Crystal, System, Theory, Remark, Coverage Γ with the lowest energy per adsorbed molecule (2.25 or 3.38) [molecules/nm²]
bare m-ZrO2(-111) surface, "ordered monolayer of the alcohol C10H5F17O (R-OH → RO* + H*, R = 1H,1H,2H,2H-perfluorodecyl, H* on a surface anion)", optB88-vdW on rev-vdW-DF2 geometries, "this kind of calculation missed its lab check; at one density or more, protons moved, so the layer isn't quite the equation's product", 2.25